Computed values

Within CCSD(T)//ωB97X-D3(BJ), the gas-phase formation of SiHCl2N(CH3)2 and HCl from SiHCl3 and HN(CH3)2 by protonolysis is found to have a reaction enthalpy at 298 K of 11.5 kJ/mol. the gas-phase reaction Ir(allyl)(C2H4)2 + H2 → IrH(C2H4)2 + propene was studied in ωB97M(2)//PBE0-D3(BJ) (remark: not checked against measurements), where its reaction enthalpy at 298 K equals 98.6 kJ/mol. Within CCSD(T)//ωB97X-D3(BJ), the gas-phase ligand exchange TiI4 + SiH(CH3)3 → TiHI3 + SiI(CH3)3 (remark: not checked against measurements) is found to have a reaction enthalpy at 298 K of 80.2 kJ/mol. the gas-phase abstraction Ga(C2H5)3 + H → Ga(C2H4)(C2H5)2 + H2 was studied in PW6B95-D3(BJ)//ωB97X-D3(BJ), where its reaction enthalpy at 298 K equals -69.0 kJ/mol. the gas-phase reaction ZnCl(NHtBu) → ZnCl(NH2) + Me2C=CH2 was studied in ωB97M-V//PBE0-D3(BJ) (remark: not checked against measurements), where its reaction enthalpy at 298 K equals 61.5 kJ/mol, its Gibbs energy of reaction at 298 K and 1 bar equals 10 kJ/mol, its Gibbs energy of reaction at 500 K and 1 bar equals -26 kJ/mol and its Gibbs energy of reaction at 700 K and 1 bar equals -62 kJ/mol. Within CCSD(T)//PBE0-D3(BJ), the gas-phase reaction AlH2(OiPr) → AlH2(OH) + propene (remark: not checked against measurements) is found to have a reaction enthalpy at 298 K of 53.1 kJ/mol. Within ωB97M-V//ωB97X-D3(BJ), the protolysis reaction WCl5(g) + (CH3)2NNH2(g) → W(CH3N(CH3)NH)Cl4(g) + HCl(g) (remark: this method missed its lab check on transition metals' reaction enthalpies; strong spin-orbit coupling is left out) is found to have a reaction enthalpy at 298 K of -67.1 kJ/mol, a Gibbs energy of reaction at 100 °C and 1 bar of -56.4 kJ/mol, a Gibbs energy of reaction at 200 °C and 1 bar of -53.7 kJ/mol, a Gibbs energy of reaction at 300 °C and 1 bar of -51.1 kJ/mol and a Gibbs energy of reaction at 400 °C and 1 bar of -48.8 kJ/mol. Within PW6B95-D3(BJ)//ωB97X-D3(BJ), the insertion SiHCl3(g) + SiF2(g) → SiHCl2SiClF2(g) is found to have a reaction enthalpy at 298 K of -124.5 kJ/mol. the gas-phase addition of H2 to OsO4 to form OsH(O)3(OH) was studied in r2SCAN-D4//ωB97X-D3(BJ) (remark: not checked against measurements; a species has a lower, rearranged form), where its reaction enthalpy at 298 K equals 71.6 kJ/mol. the gas-phase reaction SiI(CH3)3 → SiI(CH3)2 + CH3 was studied in r2SCAN-D4//PBE0-D3(BJ) (remark: not checked against measurements), where its reaction enthalpy at 298 K equals 349.3 kJ/mol. the gas-phase reaction Ge(NHMe)4 → GeH(NHMe)3 + HN=CH2 was studied in PBE0-D3(BJ) (remark: not checked against measurements), where its reaction enthalpy at 298 K equals 138.3 kJ/mol and its reaction entropy at 298 K and 1 bar equals 167 J/(mol K). Within CCSD(T)//PBE0-D3(BJ), the gas-phase reaction AlH2(CH3) → AlH(CH2) + H2 (remark: not checked against measurements) is found to have a reaction enthalpy at 298 K of 268.1 kJ/mol.